## Rh2AgSi(110) (P4/mmm), thickness t = 8.1 Å
LDA (VWN) results
remark: doubtful: it includes the strain energy of another functional's geometry
surface energy σ: 2.0 J/m2

## K2OsBr6 (potassium hexabromoosmate) (C2/m), (110) slab, thickness t = 11.7 Å
PET-OMat-S (machine-learned potential) results
surface energy σ: 0.0 J/m2

## BaIrIn2(001) (Cmcm), thickness t = 4.0 Å
HSE06 hybrid DFT results
remark: doubtful: it includes the strain energy of another functional's geometry
surface energy σ: 0.8 J/m2

## ZrMoSi(010) (Pnma), thickness t = 3.5 Å
r2SCAN+SOC results
surface energy σ: 2.4 J/m2

## SrLa2Ag(110) (P4mm), thickness t = 10.6 Å
PET-OMAD-S (machine-learned potential) results
surface energy σ: 0.5 J/m2

## ordered ZnS0.6Se0.4(010) (Imm2), thickness t = 9.7 Å
DFT-LDA results
remark: doubtful: it includes the strain energy of another functional's geometry
surface energy σ: 0.7 J/m2

## Pb6Se5Te(10-10) (P-3m1), thickness t = 11.3 Å
PET-OMAD-S (machine-learned potential) results
surface energy σ: 0.5 J/m2

## Li2Nb2Se3S(11-20) (P3m1), thickness t = 6.9 Å
r2SCAN meta-GGA results
surface energy σ: 1.3 J/m2